* copper gallium oxide in #122: r2SCAN density of states N(E) averaged over approximately E_F ± 0.2 eV 0.512 states/eV per atom
* ordered Ge0.5Si0.5O2 in #109, ε_[110] = -1%, uniaxial: G0W0+BSE BSE refractive index at 589 nm 1.900
* CaLiSb in #129: PBEsol Debye temperature (elastic) 308.3 K
* Cu10SnGe in C2/m, at 6 GPa: HSE06 density of states N(E) averaged over approximately E_F ± 0.4 eV 0.213 states/eV per atom
* B20 CoSi in P213, -1.2% uniaxial strain along [110]: LDA volume per atom 10.3 Å^3/atom
* ordered Ge0.25Si0.75 in #115, 0.5 GPa: GFN1-xTB (tight binding) volume per atom 22.4 Å^3/atom
* Pb2SnSe2Te in P-3m1, +1.5% biaxial strain in the (10-10) plane: SevenNet-0 (machine-learned potential) (remark: without LO-TO splitting) highest optical phonon frequency at Γ 138 cm⁻¹
* monocalcium aluminate in #227: PBEsol (remark: without LO-TO splitting) highest optical phonon frequency at Γ 750 cm⁻¹